Computed values

Crystal & Space group & Method & Remark & Top optical phonon [cm-1] \\
\hline
BaLa2Se4 & I-42d & r2SCAN+rVV10 & without LO-TO splitting & 174 \\